Computed values

CH$_2$CH(a) → C$_2$H$_2$(a) + H(a) on the Mo(110) facet by r2SCAN+rVV10//rev-vdW-DF2 (remark: not checked against measurements) → reaction energy (each species adsorbed separately) -1.24 eV
bare (0001) face of ruthenium, reaction SiMe3(NEt2) → SiMe3* + NEt2* (SiMe3(NEt2) = (diethylamino)trimethylsilane), cell footprint 1.01 nm² by optB88-vdW//r2SCAN+rVV10 (remark: not checked against measurements) → reaction energy (from the separated reactants to the adsorbed products) -1.73 eV
the reaction CH2CCH* → CH2CC* + H* on Ir(211) by r2SCAN+rVV10//rev-vdW-DF2 (remark: not checked against measurements) → reaction energy (each species adsorbed separately) -0.47 eV
amorphous SiO$_2$ surface with an OH density of 4.1 nm⁻², reaction O-SiH2(NHtBu)* + H2O → O-SiH2(OH)* + tBuNH2 (co-reactant's ligand exchange; following O-H* + SiH2(NHtBu)2 → O-SiH2(NHtBu)* + tBuNH2; the grafted Si is bonded to one O of the surface), cell cross-section 1.45 nm² parallel to the surface by HSE06-D3(BJ)//r2SCAN+rVV10 (remark: not checked against measurements; one patch of a glass that a learned potential made; the by-product is still bonded) → reaction energy (from the separated reactants to the adsorbed products, before desorption) -0.32 eV, desorption energy of the gaseous product 0.19 eV
Rh(111) with 6.0 Cl per nm² on its terrace, etch step *RhCl + *Cl → RhCl2(g) (the Rh is an adatom, and takes Cl from the terrace), 0.99 nm² cell by rev-vdW-DF2//r2SCAN+rVV10 (remark: not checked against measurements; another form of the site takes a further ligand with no barrier; its electronic state is in doubt; r2SCAN+rVV10's magnetism here may be an artefact) → reaction energy (to the adsorbed product in its lowest form found) -0.87 eV